Simulation summary

| formula | space group | case | theory | remark | result |
|---|---|---|---|---|---|
| tetragonal SiH₈ | I4̄m2 | under 0.5 GPa | r2SCAN+D3(BJ) | - | volume per atom 10 A^3/atom |
| γ-tellurium dioxide | - | [001] axis strained uniaxially by -1% | DFT-HSE06 | - | first-shell O bond distance (max.) 2.066 Å; mean transverse normal strain 0.258 % |
| tetragonal ordered Sr₂Zn₀.₅Cd₀.₅Sn₂OS₆ | P4̄ | - | DFT-PBEsol | doubtful | mh* (harmonic average over directions) 1.535 m₀ |
| L10 AuPd | - | - | DFT-r2SCAN | doubtful | density of states within about 0.4 eV of the Fermi energy 0.831 states/eV per atom |